When hexagonal Cu$_{6}$ZnGe (P$\bar{6}$m2) (pair: Cu Ge) is calculated with PET-MAD, in a cluster expansion on structures that the potential relaxed and DFT didn't, the disordering temperature from a cluster expansion fitted to a machine-learning potential is 880 K, the complete disordering temperature (MLIP-based cluster expansion) is 2480 K, the antisite fraction at 1000 K from an MLIP-based cluster expansion is 44.6 % and the cluster-expansion ordering energy based on a machine-learned interatomic potential is 35 meV atom⁻¹.